Calculated properties

1. a-InGaZnO4 (low density, 5.24 g/cc), O atom (bonded to 1 In, 1 Ga and 1 Zn; 3.40 Å from the defect) at an O vacancy (charge 0; the missing O was bonded to 2 In and 1 Zn; nearest metals In at 1.8 Å, Zn at 2.1 Å, In at 2.5 Å, Ga at 3.1 Å and Ga at 3.6 Å): LAK on r2SCAN geometries (remark: such values missed their lab check; a learned potential made the glass) quadrupole coupling C_Q of ¹⁷O -3.69 MHz